Compound; Case; Functional; Remark; Energy relative to the polar o-phase (Pca2_1) [meV per formula unit]
tetragonal (P42/nmc) ZrO2 co-doped with 12.5 at.% Y and 12.5 at.% Ta (cation basis); 0 GPa, Zr24Y4Ta4O64 quasirandom supercell, single configuration; HSE06 on r2SCAN+rVV10 geometries; the same calculation in r2SCAN+rVV10 missed its lab check; -7.0
HfO2:Dy (12.5 cat%) in the monoclinic P21/c phase with compensating V_O on 3.12% of sites; 0 GPa, Hf28Dy4O62 quasirandom supercell, single configuration; LDA; not checked against measurements; -20.4
m-HfO2 (space group P21/c) with substitutional La at 3.12% and Al at 3.12% of cation sites plus charge-compensating vacancies at 1.56% of O sites; 0 GPa, Hf30LaAlO63 quasirandom supercell, single configuration; r2SCAN; not checked against measurements; -43.3
tetragonal (P42/nmc) HfO2 with La on 6.25% of the cation sites and Mo on 3.12% of the cation sites; stress-free, one quasi-random Hf29La2MoO64 cell; PBEsol; "the same calculation in r2SCAN+rVV10 missed its lab check; the tetragonal cell is distorted, and is tetragonal only on average"; 25.4
tetragonal P42/nmc phase of ZrO2 with Ga (3.12% of cation sites) and Sc (3.12% of cation sites), charge-balanced by vacancies on 1.56% of the O sublattice; 0 GPa, Zr30GaScO63 quasirandom supercell, single configuration; LDA; the same calculation in r2SCAN+rVV10 missed its lab check; -15.4
non-polar orthorhombic HfO2 (space group Pbcn) doped with 9.38 cat.% Ce; 0 GPa, Hf29Ce3O64 quasirandom supercell, single configuration; HSE06 on r2SCAN+rVV10 geometries; not checked against measurements; -1.6
monoclinic (P21/c) Hf0.5Zr0.5O2 with Cd on 6.25% of the cation sites and compensating vacancies on 3.12% of the O sites; stress-free, one quasi-random Hf15Zr15Cd2O62 cell; HSE06 on r2SCAN+rVV10 geometries; not checked against measurements; -61.3
m-Hf0.5Zr0.5O2 (space group P21/c) with substitutional La at 6.25% and Al at 6.25% of cation sites plus charge-compensating vacancies at 3.12% of O sites; 0 GPa, Hf14Zr14La2Al2O62 quasirandom supercell, single configuration; r2SCAN; "not checked against measurements; the polar phase is strongly distorted"; -27.2
HfO2:Be (3.12 cat%) in the monoclinic P21/c phase with compensating V_O on 1.56% of sites; 0 GPa, Hf31BeO63 quasirandom supercell, single configuration; r2SCAN+rVV10; not checked against measurements; -49.3
tetragonal (P42/nmc) Hf0.5Zr0.5O2 doped with Ca on 3.12% of the cation sites, with compensating vacancies on 1.56% and uncompensated vacancies on 1.56% of the O sites; 0 GPa, Zr16Hf15CaO62 quasirandom supercell, single configuration; HSE06 on r2SCAN+rVV10 geometries; the same calculation in r2SCAN+rVV10 missed its lab check; 32.3
t-HfO2:Ba (P42/nmc) with 6.25% Ba on the cation sublattice and 3.12% charge-compensating V_O on the O sublattice; 0 GPa, Hf30Ba2O62 quasirandom supercell, single configuration; r2SCAN; "the same calculation in r2SCAN+rVV10 missed its lab check; the tetragonal cell is distorted, and is tetragonal only on average"; 2.3
antipolar Pbca HfO2 co-doped with 6.25% Y on the cation sublattice and 3.12% F on the anion sublattice; 0 GPa, Hf30Y2O62F2 quasirandom supercell, single configuration; PBEsol; not checked against measurements; -14.1
tetragonal P42/nmc phase of ZrO2 with Al (12.5% of cation sites) and Si (6.25% of cation sites), charge-balanced by vacancies on 3.12% of the O sublattice; 0 GPa, Zr26Al4Si2O62 quasirandom supercell, single configuration; r2SCAN; "the same calculation in r2SCAN+rVV10 missed its lab check; the polar phase is strongly distorted"; -121.3
ZrO2:Cd (3.12 cat%) in the monoclinic P21/c phase with compensating V_O on 1.56% of sites; 0 GPa, Zr31CdO63 quasirandom supercell, single configuration; PBEsol; not checked against measurements; -50.5
antipolar Pbca Hf0.5Zr0.5O2 co-doped with 12.5% Al and 6.25% Ti on the cation sublattice and charge-compensated by 3.12% vacancies on the O sublattice; 0 GPa, Hf13Zr13Al4Ti2O62 quasirandom supercell, single configuration; r2SCAN+rVV10; "not checked against measurements; a more distorted form of the stress-free polar phase is lower"; 12.0
non-polar orthorhombic (Pbcn) HfO2 with uncompensated vacancies on 6.25% of the O sites; Hf32O60 cell at its equilibrium lattice parameters; HSE06 on r2SCAN+rVV10 geometries; not checked against measurements; 42.5
antipolar orthorhombic (Pbca) ZrO2 with Ga on 6.25% of the cation sites and F on 3.12% of the anion sites; stress-free, one quasi-random Zr30Ga2O62F2 cell; PBEsol; not checked against measurements; 3.1
monoclinic (P21/c) Hf0.5Zr0.5O2 with Sb on 18.8% of the cation sites and compensating vacancies on 4.69% of the O sites; stress-free, one quasi-random Hf13Zr13Sb6O61 cell; LDA; not checked against measurements; 3.2
t-Hf0.5Zr0.5O2:Mn (P42/nmc) with 3.12% Mn on the cation sublattice and 1.56% charge-compensating V_O on the O sublattice; 0 GPa, Zr16Hf15MnO63 quasirandom supercell, single configuration; r2SCAN; the same calculation in r2SCAN+rVV10 missed its lab check; 42.8
monoclinic HfO2 (P21/c) with compensating vacancies on 1.56% of the O sites and 6.25 cat.% Al successively filling adjacent cation planes perpendicular to the b axis of the polar phase; Hf30Al2O63 cell at its equilibrium lattice parameters; r2SCAN+rVV10; not checked against measurements; -43.6
tetragonal (P42/nmc) Hf0.5Zr0.5O2 co-doped with 12.5 at.% In and 12.5 at.% Ta (cation basis); 0 GPa, Hf12Zr12In4Ta4O64 quasirandom supercell, single configuration; r2SCAN+rVV10; this method missed its lab check; 43.0
antipolar Pbca HfO2 co-doped with 6.25% Al on the cation sublattice and 3.12% F on the anion sublattice; 0 GPa, Hf30Al2O62F2 quasirandom supercell, single configuration; r2SCAN; not checked against measurements; 3.0
Al,Nb co-doped antipolar orthorhombic Pbca Hf0.5Zr0.5O2 with 12.5% Al and 12.5% Nb on the cation sites; 0 GPa, Hf12Zr12Al4Nb4O64 quasirandom supercell, single configuration; r2SCAN+rVV10; not checked against measurements; 23.2
m-Hf0.5Zr0.5O2 (space group P21/c) with substitutional La at 12.5% and Si at 6.25% of cation sites plus charge-compensating vacancies at 3.12% of O sites; 0 GPa, Hf13Zr13La4Si2O62 quasirandom supercell, single configuration; PBEsol; not checked against measurements; 6.1
HfO2 with the monoclinic P21/c structure and dual cation substitution by Ga (12.5%) and Nb (12.5%); 0 GPa, Hf24Ga4Nb4O64 quasirandom supercell, single configuration; r2SCAN; not checked against measurements; -58.2
monoclinic (P21/c) ZrO2 with Ge on 3.12% of the cation sites and uncompensated vacancies on 1.56% of the O sites; stress-free, one quasi-random Zr31GeO63 cell; PBEsol; not checked against measurements; -41.4
antipolar Pbca ZrO2 co-doped with 3.12% Al and 3.12% Ga on the cation sublattice and charge-compensated by 1.56% vacancies on the O sublattice; 0 GPa, Zr30AlGaO63 quasirandom supercell, single configuration; r2SCAN; not checked against measurements; 8.4
Gd,Nb co-doped antipolar orthorhombic Pbca ZrO2 with 6.25% Gd and 6.25% Nb on the cation sites; 0 GPa, Zr28Gd2Nb2O64 quasirandom supercell, single configuration; HSE06 on r2SCAN+rVV10 geometries; not checked against measurements; -5.8
tetragonal (P42/nmc) Hf0.5Zr0.5O2 with Pb on 3.12% of the cation sites and compensating vacancies on 1.56% of the O sites; stress-free, one quasi-random Zr16Hf15PbO63 cell; PBEsol; "the same calculation in r2SCAN+rVV10 missed its lab check; the tetragonal cell has distorted in this method"; 42.5
non-polar orthorhombic HfO2 (space group Pbcn) doped with 6.25 cat.% Ce; 0 GPa, Hf30Ce2O64 quasirandom supercell, single configuration; LDA; not checked against measurements; 119.9
t-ZrO2:Er (P42/nmc) with 12.5% Er on the cation sublattice and 3.12% charge-compensating V_O on the O sublattice; 0 GPa, Zr28Er4O62 quasirandom supercell, single configuration; r2SCAN+rVV10; "this method missed its lab check; a more distorted form of the stress-free polar phase is lower"; -51.6
antipolar orthorhombic (Pbca) HfO2 with Sc on 6.25% of the cation sites, compensating vacancies on 1.56% of the O sites and uncompensated vacancies on 3.12% of the O sites; stress-free, one quasi-random Hf30Sc2O61 cell; LDA; not checked against measurements; -16.2